First-principles data

Substitutional S on the P site at a perfect screw dislocation in cubic indium phosphide (space group F-43m) (Burgers vector 1/2⟨110⟩, line along ⟨110⟩, core structure: glide set, reconstructed with a double period, one defect per 16.7 Å of line) was studied in DFT (r2SCAN), where its distance from S to its nearest atom (in the bulk, charge +1) equals 2.65 Å and its Löwdin charge of S (in the bulk, charge +1) equals -0.28 e.